Calculated properties

a free-standing (001) film of 6 cation layers cut from monoclinic (P21/c) HfO2, at -1.5% biaxial strain, bare; HSE06 on r2SCAN+rVV10 geometries (remark: not checked against measurements; the k-mesh can miss a band edge); VBM depth below the mean vacuum level of the two faces: 8.28 eV; electron affinity χ (two-surface average): 2.94 eV; calculated energy band gap (counting any surface states): 5.34 eV
polar o-phase (Pca21) Hf<sub>0.5</sub>Zr<sub>0.5</sub>O<sub>2</sub> (001) film with 6 layers of metal ions and vacuum on both sides, polar axis c, Hf and Zr in alternate planes, with 1 HCl taken up on each face per 26 Å² cell, faces named by its polarization as cut; r2SCAN+rVV10 (remark: not checked against measurements; the film left that phase as it relaxed, and what it became depends on the search; sensitive to the arrangement of H; the k-mesh can miss a band edge); IP of the P+ surface: 8.34 eV; ionization potential of the negatively polarized surface: 8.33 eV; electron affinity (EA) on the face with positive polarisation charge: 4.29 eV; EA of the negatively polarized surface: 4.29 eV; calculated energy band gap (counting any surface states): 4.04 eV
free-standing (100) slab of antipolar orthorhombic (Pbca) ZrO<sub>2</sub> with 7 cation layers, indexed on a 10.1 × 5.3 × 5.1 Å cell, bare; HSE06 on r2SCAN+rVV10 geometries (remark: not checked against measurements; the k-mesh can miss a band edge); ionization potential (IP) at the face with the higher vacuum level: 8.10 eV; IP (surface with the lower vacuum level): 8.00 eV; EA (higher-vacuum-level surface): 3.20 eV; depth of the conduction band minimum below the lower of the two surface vacuum levels: 3.10 eV; calculated energy band gap (counting any surface states): 4.90 eV
free-standing GeO<sub>2</sub> in the rutile structure (P42/mnm, (100) slab, thickness = 6 cation layers), bare; one-shot HSE06 on r2SCAN+rVV10 orbitals and geometries (remark: not checked against measurements; the k-mesh can miss a band edge); VBM depth below the mean vacuum level of the two faces: 9.65 eV; electron affinity χ (two-surface average): 5.68 eV; calculated energy band gap (counting any surface states): 3.97 eV
a free-standing (001) film of 6 cation layers cut from brookite (Pbca) TiO2, indexed on a 9.2 × 5.4 × 5.1 Å cell, with 2 NH3 taken up on each face per 50 Å² cell; one-shot HSE06 on r2SCAN+rVV10 orbitals and geometries (remark: not checked against measurements; sensitive to the arrangement of H; the k-mesh can miss a band edge); VBM depth below the mean vacuum level of the two faces: 6.87 eV